r2SCAN+D4 gives Ge3As2Te3 [R3m, No. 160] a magnetic moment of 0.00 μ_B/atom. r²SCAN gives VOCl2 [Imm2, No. 44] a magnetic moment of 0.00 μ_B/atom. r2SCAN+rVV10 predicts that LaNaS2 [I41/amd, No. 141] has a magnetic moment of 0.00 μ_B/atom. r2SCAN+rVV10 predicts that AlSbO3 [P-31c, No. 163] has a magnetic moment of 0.00 μ_B/atom.